DFT results

Formula & Symmetry & System & Theory & Remark & Defect formation enthalpy ΔHf [eV] \\
\hline
fluorite-type CuAl₂ & - & neutral Al antisite on the Cu site, 24-atom cell, Al-rich & vdW-DF-C09 & doubtful: it includes the strain energy of another functional's geometry & 0.85 \\
tetragonal CdMg₂PI₂Cl & No. 123 & neutral Cd antisite on the P site, 28-atom cell, from the pure elements & MACE-MPA-0 (machine-learned potential) & - & 0.60 \\
InGa4AlP6 & P1 & neutral Ga-on-P antisite (site 2 of 6), 24-atom cell, from the pure elements & PET-OMat-S (machine-learned potential) & - & 2.55 \\
Cs2SbCl6 & I41/amd & neutral Cs vacancy, 36-atom cell, from the pure elements & PBEsol & - & 4.03 \\